DFT results

Formula, Symmetry, System, Theory, Remark, Result
t-ZrO₂:Y (P42/nmc) with 6.25% Y on the cation sublattice and 1.56% charge-compensating V_O on the O sublattice, -, "epitaxially strained to the (111) plane of the polar phase at 0% biaxial strain, in its own lowest-energy orientation, single Zr₃₀Y₂O₆₃ SQS", r2SCAN+rVV10, not checked against measurements, "smallest pseudocubic lattice constant 5.094 Å; length of the middle pseudocubic axis 5.105 Å; max(apc, bpc, cpc) 5.202 Å"
"Si(nPr)(OMe)3 adsorbed on TiN(111), with a full layer of O in the places of the next N, and H on one O in three", -, "coverage 0.62 × 10¹⁴ cm⁻², molecular state", rev-vdW-DF2, not checked against measurements; an idealized termination, adsorbate binding energy Eb (more negative = stronger binding) -1.06 eV
gaseous indium trichloride (InCl3), -, "In atom (bonded to 3 Cl), isolated, in vacuum", r2SCAN ΔSCF on r2SCAN+rVV10 geometries, "its lab check passed, but lacked some of these elements; its calibration, in a metal, may not carry over", "In 3d5/2 binding energy (referenced to the vacuum level, calibrated to one measured line) 453.29 eV"
free-standing (101) slab of tetragonal (P42/nmc) ZrO₂ with 3 cation layers, -, "Miller indices refer to a 3.6 × 3.6 × 5.2 Å cell, 4 O per 45 Å² cell on each surface replaced by 2 F each", r2SCAN on r2SCAN+rVV10 geometries, not checked against measurements, energy of the parent bulk crystal relative to the bulk monoclinic (P21/c) phase 79.8 meV per cation
a shorted capacitor of polar (Pca21) Hf0.5Zr0.5O2 (001) between Ti-ended TiN(111) electrodes, -, "8 cation planes thick, ordered alloy, rock-salt TiN strained to fit the film, abrupt single-domain model, polarization counted from cubic fluorite, with 1/6 O added for each outermost cation at its top interface, polarized away from the top interface", LDA on r2SCAN+rVV10 geometries, the same calculation in HSE06 missed its lab check; the film became distorted at an interface, n-type SBH (polarization away from the interface) 0.64 eV; n-type Schottky barrier with polarisation pointing towards the interface 0.45 eV; EF − EV at the interface that the polarisation points away from 3.33 eV; hole barrier height for polarization directed toward the interface 3.52 eV
reaction MoH2Cp2* → MoHCp2* + H* on Mo/N-terminated β-Mo2N(001), -, -, RPBE//rev-vdW-DF2, it probably has a faster way to split, "forward barrier Ea,fwd, referenced to the adsorbed reactant 0.52 eV; transition-state energy referenced to the vapour-phase reactant -0.79 eV"
SiC, P6₃mc, "F on C's site at the C core of the basal 30° Shockley partial, 4H polytype, Burgers vector 1/3⟨1-100⟩, line along ⟨11-20⟩, glide plane (0001), core structure: glide set, with its core atoms paired along the line, one defect per 12.3 Å of line", HSE06 on r2SCAN geometries, not checked against measurements, equilibrium charge state q at the dislocation core for EF = E_VBM + Eg/2 1 e; most stable charge state in the bulk with the Fermi level at mid-gap 1 e; Fermi level above the bulk VBM at which the defect at the core changes between charge states +2 and +1 0.98 eV; Fermi level above the bulk VBM at which the defect at the core changes between charge states +1 and -1 1.88 eV; ε(+3/+1) − E_VBM in the bulk 1.12 eV; ε(+1/0) − E_VBM in the bulk 2.88 eV
gaseous MoO2HF, -, -, PBE0-D3(BJ), -, "magnitude of the dipole moment 1.43 D; HOMO energy, E_HOMO -9.93 eV; theoretical H-L gap 6.41 eV; ZPE 41.2 kJ/mol; S°(298 K) 302 J/(mol K); wavenumber of the strongest IR-active mode in the harmonic approximation 1043 cm^-1"
N on O's site in amorphous Ga-Zn oxide (Ga:Zn = 1:5), -, "at an O site originally bonded to Ga at 1.81 Å, Zn at 1.86 Å, Zn at 1.92 Å", DD-PBE0, "a learned potential made the glass; not checked against measurements, and a related check on crystals missed; a single hole may be bound too weakly; one site in one model; includes a lasting rearrangement of the glass", U_eff -0.03 eV
amorphous In-Ga-Zn-O (In:Ga:Zn = 5:1:3), -, "H atom (of a hydroxyl; nearest O at 1.005 and 1.68 Å; its O has In at 2.21 Å (which has 6 O), In at 2.33 Å (6 O), In at 2.44 Å (5 O)) at interstitial H (charge +1; as a hydroxyl; nearest metals In at 2.5 Å, In at 2.6 Å, In at 2.7 Å, In at 2.7 Å and In at 3.0 Å)", r2SCAN, "such values missed their lab check, which had only other elements; a learned potential made the glass", ²H NMR quadrupolar coupling parameter C_Q 0.180 MHz; η (EFG) 0.10
gaseous MoH(CO), -, name: carbonylhydridomolybdenum, binary-encounter-Bethe (BEB) theory on Hartree-Fock orbitals with an ωB97M-V threshold, not checked against measurements; Hartree-Fock's electronic state may differ from DFT's, total electron-impact ionization cross section at 8 eV 0.0253 Å²; total electron-impact ionization cross section at 10 eV 0.346 Å²; total electron-impact ionization cross section at 12 eV 1.25 Å²; total electron-impact ionization cross section at 15 eV 2.56 Å²; total electron-impact ionization cross section at 20 eV 4.26 Å²; total electron-impact ionization cross section at 30 eV 6.59 Å²
amorphous InGaZnO4 of low density (5.24 g/cm³), -, "In atom (with a share of the trapped electrons; neighbours O at 2.11, 2.12, 2.15 and 2.42 Å; nearest metal Zn at 2.73 Å; 1.71 Å from the defect) at an O vacancy (charge 0; the missing O was bonded to 2 In and 2 Zn; nearest metals In at 1.7 Å, Zn at 1.9 Å, In at 2.1 Å, Zn at 2.1 Å and Ga at 3.4 Å)", HSE06 on r2SCAN geometries, "such values missed their lab check, which had only other elements; a learned potential made the glass", quadrupole coupling constant C_Q of ¹¹⁵In -293 MHz; η (EFG) 0.49
"Ca+Hf co-substituted Al₀.₆₇Sc₀.₃₃N in the zinc blende structure (cation site fractions: Ca 2.08%, Hf 2.08%)", -, "stress-free, Al₃₀Sc₁₆HfCaN₄₈ SQS supercell, one configuration", HSE06 on r2SCAN+rVV10 geometries, this method missed its lab check, theoretical band gap (counting any defect levels) 3.47 eV
the reaction star-C4* → CCC* + C* on Al/Co-terminated CoAl(110), -, star-C4: three bare carbon atoms around a fourth, r2SCAN+rVV10//rev-vdW-DF2, not checked against measurements; the energy of spin polarization is rev-vdW-DF2's; the program warned about an electronic state; the slab's lower magnetic state isn't used, ΔEr (each adsorbed species calculated separately) -1.31 eV
Al₃Sc, Pm-3m, "free-standing 0.61 nm thick (100) film, 3 atomic layers thick, Al-terminated top and bottom, top side covered with 6 ordered Cl adatoms per nm², current in the [011] direction at 300 K", RPBE on rescaled r2SCAN geometries, not checked against measurements, "ballistic conductance divided by width (Gb/W) 4.75 G₀/nm; ballistic conductance per unit area 0.593 ×10¹⁵ S/m²; ballistic conductance per unit area relative to bulk 1.06; conductivity ratio σ/σ_bulk assuming equal, constant relaxation times 0.907; ballistic conductance normalized to the clean-film value in the same crystallographic direction 0.829"
GaSb, F-43m, "slip by 1/2[1-10] on (111), in the shuffle set, with 10×10²⁰ free electrons per cm³", LDA on r2SCAN geometries, not checked against measurements, γus (normal and lateral relaxation) 565 mJ/m²
gaseous NHBr2, -, name: dibromoamine, ωB97M-V//ωB97X-D3(BJ), -, Br 4p component of the MO hosting the attached electron after dissociation of the anion 94 %; N 2p component of the MO hosting the attached electron after dissociation of the anion 5 %; root-mean-square (RMS) radius of the attached electron's orbital in the fragmented anion 1.6 Å
wurtzite Al0.67Sc0.33N with Gd on 12.5% of the cation sites, -, "stress-free, one quasi-random Al26Sc16Gd6N48 cell, uniform polarization reversal through the layered hexagonal structure", PBEsol, -, switched charge density along c divided by two (Ps) 94.5 μC/cm²
"Hf₀.₅Zr₀.₅O₂ (101) surface (monoclinic, bulk space group P21/c)", -, "with water at a chemical potential of -1.5 eV from a free molecule's energy at 0 K, lowest termination found", r2SCAN+rVV10, not checked against measurements, surface energy 2.01 J/m²; water coverage 0 H2O per nm²
IrH(PF₃)₄* → Ir(PF₃)₄* + H* step on the Si-terminated IrSi(011) slab (axes b < a < c), -, -, RPBE//rev-vdW-DF2, this method puts whole depositions too far uphill, ΔEr (each adsorbed species calculated separately) 0.19 eV
α-cristobalite SiO2(101) with 4.9 F per nm², -, "etch step (*O)3SiF + CHF3(g) → (*O)2SiF2 + *OCHF2 (CHF3 breaking the Si-O back bond), 1.63 nm² cell", r2SCAN+rVV10, -, "μ⊥(products adsorbed) − μ⊥(initial surface) per cell, positive toward the vacuum 0.12 e Å"
decomposition of surface-bound MoI₂ to surface-bound MoI and iodine adatom on Mo(111), -, -, r2SCAN+rVV10//rev-vdW-DF2, this method puts whole depositions too far uphill, ΔEr (each adsorbed species calculated separately) -0.02 eV
gas-phase dissociative ionization e⁻ + Al(vinyl)Cl2 → AlCl2⁺ + C2H3 + 2 e⁻, -, -, PBE0-D3(BJ)//ωB97X-D3(BJ), not checked against measurements, reaction threshold energy from thermochemistry at 0 K 11.70 eV
the gas-phase reaction WCl5 + Si(OCH3)(OSiH3)3 → W(OSi(OSiH3)3)Cl4 + CH3Cl, -, second reactant: a molecular model of a methoxy group; surface modeled: silica, ωB97M-V//ωB97X-D3(BJ), not checked against measurements; strong spin-orbit coupling is left out, "transition-state enthalpy at 298 K (relative to the separated reactants, doublet path, step 1 of 2) 101.9 kJ/mol"
wurtzite GaN with Hf on 18.8% of the cation sites and compensating vacancies on 6.25% of the cation sites, -, "stress-free, one quasi-random Ga36Hf9N48 cell, uniform polarization reversal through the layered hexagonal structure", r2SCAN+rVV10, not checked against measurements, "switching barrier Eb 237.0 meV per formula unit; ΔE(reversed − initial), same dopant site occupancy -2.4 meV per formula unit; switched charge density along c divided by two (Ps) 110.1 μC/cm²"
decomposition of surface-bound O₃ to surface-bound O₂ and oxygen adatom on Rh(211), -, -, RPBE//rev-vdW-DF2, not checked against measurements, ΔEr (each adsorbed species calculated separately) -2.73 eV
N on O's site in amorphous In2O3, -, "at an O site originally bonded to In at 2.09 Å, In at 2.14 Å, In at 2.17 Å", r2SCAN, "a learned potential made the glass; not checked against measurements, and a related check on crystals missed; one site in one model", "reaction energy for filling the oxygen vacancy with ½N₂ (charge state +2 → -1, Fermi level at the CBM, negative if favorable) 3.31 eV"
gaseous RuBr2(CO)3, -, name: dibromotricarbonylruthenium, ωB97X-D3(BJ), -, Ru–Br distance (center to ligand) 2.446 Å; minimum Ru–C distance between central atom and ligand 1.829 Å; max. central atom-ligand distance d(Ru-C) 1.927 Å; angle between two Ru–Br bonds 91 °; narrowest Br–Ru–C angle 85 °; maximum Br-Ru-C angle 171 °
gas-phase dissociative ionization e⁻ + SiEt2Cl → SiEtCl⁺ + C2H5 + 2 e⁻, -, -, PBE0-D3(BJ)//ωB97X-D3(BJ), not checked against measurements, reaction threshold energy from thermochemistry at 0 K 10.54 eV
silicon (001)-2x1 passivated with hydrogen except at the sites involved, -, "reaction CH2CH(CH3)2* → H* + CH2C(CH3)2(g) (β-hydride elimination; the group's β H atom goes to the Si atom that bore the alkyl) at the two atoms of one dimer (Si-CH2CH(CH3)2 and Si-H), slab area 2.36 nm² per cell", HSE06-D3(BJ)//r2SCAN+rVV10, not checked against measurements, activation energy Ea 2.98 eV; reverse barrier from the adsorbed products 1.63 eV
the first transition state in the aqueous cleavage of the Ti-N bond of Ti(OH)3-NHTi(OH)3 (a cluster model of the oxidised surface of a nitride of Ti) by H3PO4, -, "3 further explicit waters, etchant at 1 mol/L, a path on which the metal first binds the new group; at this point: Ti-O forms", ωB97M-V/SMD//B3LYP-D4, -, Ti–N(leaving group) Wiberg bond index 0.56; IAO charge on the central Ti atom 1.44 e; IAO partial charge of the leaving nitrogen atom -0.94 e; bond order (Wiberg) of the nascent Ti–O bond 0.04
reaction Ti(CH3CH(CH3)O)2* → Ti(CH3CH(CH3)O)* + CH3CH(CH3)O* on Si-terminated C49-TiSi2(021) (axes a < c < b), -, -, r2SCAN+rVV10//rev-vdW-DF2, the same calculation in rev-vdW-DF2 missed its lab check; the surface itself rearranges, "forward barrier Ea,fwd, referenced to the adsorbed reactant 0.40 eV"